DFT results

When paraelectric BaAl2O4 (0001) on a hexagonal MoTe2 (0001) substrate is calculated with r2SCAN+rVV10, the interface separation energy is 0.37 J/m2, the shortest distance across the interface is 3.14 Å and the interface dipole Δ is 0.37 eV.